Formula; Space group; Case; Method; Energy difference ΔE with respect to the unstrained lattice [meV/atom]; Axial stress under uniaxial loading (tensile positive) [GPa]
Zn2GeSiN4; Pc; +2% uniaxial strain along [001], other dimensions held; SevenNet-0 (machine-learned potential); 4.080; 5.840